DFT results

Crystal	Space group	Case	Theory	Result
arsenopyrite-type iridium pernitride	-	-	DFT-r2SCAN	dE_g/dT due to thermal expansion at 300 K -0.02 meV/K; implicit (lattice dilation) part of the zero-point bandgap correction -10 meV; thermal expansion (TE) correction to the static-lattice bandgap at 300 K -14 meV
CaRuO4	P-1	at 600 K	DFT-r2SCAN	cutoff frequency for 50% of the phonon heat transport 70 cm-1; cutoff frequency for 90% of the phonon heat transport 273 cm-1
KYSiS4	P21	-	DFT-r2SCAN	K RMS displacement per axis at 0 K 0.072 angstrom; Y RMS displacement per axis at 0 K 0.043 angstrom; Si RMS displacement per axis at 0 K 0.049 angstrom; S RMS displacement per axis at 0 K 0.055 angstrom
Ba2CoNbO6	I4/mmm	at 600 K	r2SCAN+U	median mean free path Λ of thermal energy carriers 3.4 nm; median group velocity of heat-carrying phonons 3.1 km s⁻¹; median relaxation time of heat-carrying phonons 1.9 ps
NiSi3P4	I-42m	-	HSE06 + spin-orbit coupling	intrinsic Seebeck coefficient at 600 K 51 μV/K; intrinsic Seebeck coefficient at 900 K 16 μV/K
La3CuO2S3	Pnma	-	DFT-r2SCAN	root mean square displacement (RMSD) of La along the crystallographic a axis at 298 K 0.079 angstrom; rms vibrational amplitude of La in the b direction at 298 K 0.073 angstrom; u_rms of La along c at 298 K 0.080 angstrom; root mean square displacement (RMSD) of Cu along the crystallographic a axis at 298 K 0.105 angstrom; rms vibrational amplitude of Cu in the b direction at 298 K 0.110 angstrom; u_rms of Cu along c at 298 K 0.107 angstrom
CoMnP2O7	P1	-	r2SCAN+U and HSE06	ion-clamped dielectric constant 2.99; ionic contribution to the dielectric constant 6.29; refractive index n 1.73; double refraction 0.022; reflectivity below the band gap 0.071; optical polarizability 11.7 Å³ per formula unit
Sr6Y2Al4O15	C2	-	DFT-r2SCAN	largest squared electromechanical coupling factor for thickness-shear vibration 1.8 %; maximum e31,f 0.40 C m⁻²; maximum energy harvesting figure of merit 1.0 GPa